compound; space group; case; method; remark; result
InGaZnO4; -; O recoil, Ga/Zn-ordered layered cell with b shortest and c longest, coordinated by 2 Ga and 2 Zn, 182-atom cell, 0 K, kick direction [0.08 1 0.03], 40° off the closest bond direction, missing the O atom 3.2 Å downrange by 0.6 Å, one MD trajectory at 17.2 eV recoil energy; r2SCAN molecular dynamics; "may be off, as a trajectory didn't conserve energy well; may depend on the k-points and the cell's size"; "potential energy over the perfect crystal's (at 28.32 fs) 11.22 eV; potential energy over the perfect crystal's (at 42.61 fs) 9.85 eV; potential energy over the perfect crystal's (at 64.23 fs) 12.43 eV; potential energy over the perfect crystal's (at 93.38 fs) 12.84 eV; potential energy over the perfect crystal's (at 141.9 fs) 12.15 eV; potential energy over the perfect crystal's (at 207.67 fs) 10.12 eV"
WSe2; -; Se recoil, 2H polytype, coordinated by 3 W, 150-atom supercell, T = 0 K, r2SCAN+rVV10 lattice parameters, recoil direction about 3° from [000-1] and 128° from the direction to a bonded neighbor, impact parameter 0.2 Å with the W atom 4.9 Å ahead, single trajectory at a recoil energy of 46.9 eV; r2SCAN molecular dynamics; -; "potential energy over the perfect crystal's (at 61.81 fs) 17.97 eV; potential energy over the perfect crystal's (at 91.16 fs) 24.24 eV; potential energy over the perfect crystal's (at 137.36 fs) 32.88 eV; potential energy over the perfect crystal's (at 205.96 fs) 22.33 eV; potential energy over the perfect crystal's (at 310.37 fs) 22.99 eV; potential energy over the perfect crystal's (at 465.27 fs) 22.30 eV"
GaSb; F-43m, No. 216; Ga recoil, 7.57 eV transferred to an atom coordinated to 4 Sb, single event, 144 atoms per cell, 0 K, initial momentum along [0.27 -0.77 1], 48° off the direction to a bonded atom, Ga lying 4.2 Å downrange at a lateral offset of 1.1 Å; PBEsol on r2SCAN geometries; not checked against measurements; potential energy over the perfect crystal's (at the trajectory's highest frame) 5.45 eV
Sb2Te3; -; Te recoil, Bi2Te3-type, 3 Sb nearest neighbours, 140 atoms, 0 K, lattice fixed at r2SCAN+rVV10, PKA launched about 3° off [11-20], 42° away from a bonded neighbour, passing 0.2 Å from the Te atom lying 4.3 Å ahead, one run with an 8.29 eV PKA; r2SCAN molecular dynamics; -; "potential energy over the perfect crystal's (at 8.04 fs) 0.16 eV; potential energy over the perfect crystal's (at 11.25 fs) 0.31 eV; potential energy over the perfect crystal's (at 17.78 fs) 0.81 eV; potential energy over the perfect crystal's (at 24.56 fs) 1.53 eV; potential energy over the perfect crystal's (at 35.59 fs) 2.61 eV; potential energy over the perfect crystal's (at 52.42 fs) 2.96 eV"
HfO2; -; O recoil, monoclinic baddeleyite structure with a < b < c and β = 99°, knocked-on atom with 3 bonded Hf neighbours, 192-atom cell, 0 K, initial velocity along [0.56 1 0.7], 55° from aiming at a bonded neighbour, path missing the O atom 2.7 Å ahead by 0.8 Å, single trajectory after a 35.7 eV recoil; HSE06 on r2SCAN geometries; not checked against measurements; potential energy over the perfect crystal's (at the trajectory's highest frame) 25.19 eV
Si2N2O; -; N recoil, sinoite lattice with c < b < a, 3-fold Si-coordinated site, cell size 200 atoms, temperature 0 K, [-0.82 0.89 1] knock-on, 38° off the vector to a bonded neighbour, O atom 2.5 Å ahead with a lateral offset of 1.0 Å, one simulation with 20.6 eV transferred to the struck atom; DFT (r2SCAN); not checked against measurements; potential energy over the perfect crystal's (at the trajectory's highest frame) 17.19 eV
InGaAs2; -; recoiling As atom, CuAu-ordered zinc blende structure, bonded to 2 Ga and 2 In, 144-atom cell at 0 K, kicked about 3° off [-1-1-1], 2° from pointing at a bonded neighbour, on a line that passes 0.1 Å from the In atom 2.6 Å ahead, one trajectory after a recoil of 11.9 eV; r2SCAN molecular dynamics; -; potential energy over the perfect crystal's (at 676.32 fs) 7.24 eV